molybdenum dinitride [P-6m2, No. 187], at 5 GPa | PBEsol | calculated lowest direct band-gap energy E_dir: 1.353 eV
Sr2AlTaO6 [Fm-3m], on the lattice of Ba2AlTaO6 | HSE06 | calculated lowest direct band-gap energy E_dir: 5.113 eV
SbNTe [P2_1/c, No. 14], (001)-plane biaxial strain: +1% | rVV10 (remark: doubtful: the cells may differ in a second way, such as a distortion that only some of them made, so their differences needn't come from the stated change) | calculated lowest direct band-gap energy E_dir: 0.892 eV
InBPAs [Pmm2] | HSE06 (remark: doubtful) | calculated lowest direct band-gap energy E_dir: 0.647 eV
CdHfN2 [R-3m, No. 166], (0001)-plane biaxial strain: -1.6% | LDA | calculated lowest direct band-gap energy E_dir: 2.496 eV
BeCd3S2Te2 [Cm, No. 8] | HSE06 | calculated lowest direct band-gap energy E_dir: 1.627 eV
YWN3 [Pmc21] | HSE06 | calculated lowest direct band-gap energy E_dir: 3.026 eV
NaCuC2 [P4/mmm], -2% biaxial strain in the (110) plane | HSE06 | calculated lowest direct band-gap energy E_dir: 2.023 eV
Cd3STe2 [Imm2, No. 44] | HSE06 | calculated lowest direct band-gap energy E_dir: 1.382 eV
magnesium carbodiimide [P6_3/mmc, No. 194] | PBEsol | calculated lowest direct band-gap energy E_dir: 3.942 eV
NiAs-type baria | GW (G0W0 from HSE06) | calculated lowest direct band-gap energy E_dir: 4.177 eV; vs experimental value: BaO (NaCl type, Fm-3m): smallest direct gap = 3.98 eV (single crystal, 2 K, direct gap at X point)
Li2TaNbO6 [Amm2, No. 38], (001)-plane biaxial strain: +0.5% | revTPSS | calculated lowest direct band-gap energy E_dir: 3.317 eV
Sr6SnGeNF [F-43m, No. 216], with the lattice vectors of Sr6SnPbNF | GW (G0W0 from r2SCAN) | calculated lowest direct band-gap energy E_dir: 0.497 eV
cadmium germanium diphosphide [I-42d, No. 122], with the lattice vectors of CdGeAs2 | HSE06 | calculated lowest direct band-gap energy E_dir: 0.860 eV; vs experimental value: unstrained CdGeP2 (chalcopyrite, I-42d): band gap = 1.72 eV (298 K, direct)
ordered In0.25Ga0.75P [P3m1, No. 156] | HSE06 | calculated lowest direct band-gap energy E_dir: 1.725 eV
Cs4KCuO2Te [P4/mmm, No. 123] | r2SCANh | calculated lowest direct band-gap energy E_dir: 1.768 eV